r²SCAN+SOC predicts that negative charge carriers (e⁻) in tetragonal CdDy2Ge2 (#127) (remark: The undoped crystal's own electrons and holes change the coefficient by 10 μV/K or more up to 10²¹ per cm³ at 300 K, up to 10²¹ at 600 K and up to 10²¹ at 900 K, and the second set's often at heavier doping and lower temperature too. Those values, of which some even have their sign reversed, hang on the overlap, and on giving electrons and holes the same relaxation time. r2SCAN can close a real gap. In the DFT code and without spin-orbit coupling, HSE06 gives these bands no gap) has a highest power factor normalised by the relaxation time at 300 K of 0.00047 ×10¹⁰ W/(m K² s).
r²SCAN+rVV10 gives Mo3Se4S2 (P3m1) a ΔE_hull of 20 meV/atom, an atomisation energy per atom of 4.70 eV per atom and a density ρ of 6.05 g/cc.
HSE06 hybrid DFT gives tetragonal Mn2Ca3O6 (#139) an ε_∞ of 4.40, an optical refractive index of 2.10, a birefringence of 0.090, a reflectivity below the band gap of 0.125 and an electronic contribution to the polarizability of 16.9 Å³ per formula unit.
r2SCAN meta-GGA predicts that orthorhombic ZrSm2S5 (#62) has an average frequency weighted by the Sm partial VDOS of 109 1/cm, an average frequency weighted by the Zr partial VDOS of 169 1/cm and an average frequency weighted by the S partial VDOS of 244 1/cm.
r2SCAN meta-GGA gives hexagonal BeNaSb (#194) (at a temperature of 600 K) a 50% quantile of the κ_L-weighted phonon frequency distribution of 79 1/cm and a 90% quantile of the κ_L-weighted phonon frequency distribution of 146 1/cm.
r²SCAN+SOC gives holes in UO3 (Pm-3m) (remark: The undoped crystal's own electrons and holes change the coefficient by 10 μV/K or more up to 10¹⁸ per cm³ at 900 K, and the second set's often at heavier doping and lower temperature too. Those values hang on the gap, and on giving electrons and holes the same relaxation time. r2SCAN usually makes a gap too narrow. HSE06 gives these bands a gap of 2.39 eV) a S (900 K, doping 1e+18 cm⁻³) of 578 uV/K, a S (900 K, doping 1e+19 cm⁻³) of 465 uV/K, a S (900 K, doping 1e+20 cm⁻³) of 273 uV/K and a S (900 K, doping 1e+21 cm⁻³) of 107 uV/K.
r²SCAN+SOC gives 2H-MoSe2 (P63/mmc) (remark: The undoped crystal's own electrons and holes change the coefficient by 10 μV/K or more up to 10¹⁸ per cm³ at 900 K, and the second set's often at heavier doping and lower temperature too. Those values hang on the gap, and on giving electrons and holes the same relaxation time. r2SCAN usually makes a gap too narrow. HSE06 gives these bands a gap of 1.37 eV) a relaxation-time-normalized electrical conductivity of the undoped crystal parallel to the a axis at 600 K of 0.00061 ×10¹⁸ per Ω m s, a relaxation-time-normalized electrical conductivity of the undoped crystal parallel to the a axis at 900 K of 0.029 ×10¹⁸ per Ω m s, an intrinsic σ/τ along c at 600 K of 0.00057 ×10¹⁸ per Ω m s and an intrinsic σ/τ along c at 900 K of 0.025 ×10¹⁸ per Ω m s.
r²SCAN+rVV10 predicts that monoclinic Ac2CeRb3S6 (#12) has a Rb root mean square displacement (1D RMSD) at 298 K of 0.133 Å, a Ce root mean square displacement (1D RMSD) at 298 K of 0.093 Å, an Ac root mean square displacement (1D RMSD) at 298 K of 0.094 Å and a S root mean square displacement (1D RMSD) at 298 K of 0.105 Å.